[PBE] InGaAl₂N₄ (No. 111): calculated VBM–CBM gap = 1.77 eV
[HSEsol] Ba2CaOsO6 (Fm-3m), at 3 GPa: calculated VBM–CBM gap = 0.00 eV